Task: estimate the r2SCAN+U result for orthorhombic V2O3F (Amm2, no. 38).
Answer: average Bader volume of V 7.5 Å^3, average Bader volume of O 12.2 Å^3 and average Bader volume of F 11.7 Å^3

Task: estimate the r2SCAN result for monoclinic Ag2BiZnF8 (P2/m, no. 10).
Answer: paramagnetic Curie–Weiss temperature 221 K

Q: What does r2SCAN+rVV10 give for monoclinic CH3OSCl (P2_1/c, no. 14)?
A: The average electron effective mass is 0.76 m₀.

Q: What does r2SCAN give for orthorhombic Ca3Ru2Zn9 (Immm, no. 71)?
A: The Re ε_r at 633 nm wavelength is -6.5 and the imaginary permittivity ε″ at 633 nm is 17.

Task: estimate the r2SCAN result for Sc6Co2Sb (Immm).
Answer: density of electronic states at ε_F 0.62 per eV per atom

Q: What does r2SCAN give for hexagonal CaZnGe (P6_3/mmc, no. 194)?
A: The free-carrier plasma frequency is 1.20 eV, the rms Fermi velocity ⟨v_F²⟩^(1/2) is 3.38 ×10⁵ m/s, the product of electrical resistivity ρ and carrier mean free path λ is 146 ×10⁻¹⁶ Ω m², the lowest plasma frequency ω_p is 0.95 eV, the ħω_p (max) is 1.31 eV and the resistivity–mean free path product along the best axis is 146 ×10⁻¹⁶ Ω m².

Task: estimate the r2SCAN result for Fr4TlF5 (I4).
Answer: energy above the ground-state hull 13 meV atom⁻¹, density ρ 7.14 g/cc and formation energy with SOC -2.563 eV per atom

Q: What does r2SCAN give for hexagonal BaPd2Si (P6_3/mmc, no. 194)?
A: The first-neighbor distance r(Pd–Si) is 2.54 angstrom and the first-neighbor distance r(Ba–Pd) is 3.33 angstrom.